Calculated properties

1. orthorhombic Li2Ti2NbPd2AuCdAl2 [Imm2]: B3LYP computed E_gap 1.1 eV
2. Th3P4-type Nd3Se4: r2SCAN+rVV10 (remark: 4f levels left out) computed E_gap 0.0 eV
3. rhombohedral LaFe6Pt2InSb24 [R-3], (01-12) facet, no spin: r²SCAN (remark: may be polar) γ_surf 1.0 J m⁻²
4. orthorhombic CsKrF3 [Cmmm], wavelength: 193: HSE06 with independent particles ion-clamped IPA dielectric constant computed on HSE06 bands 2.61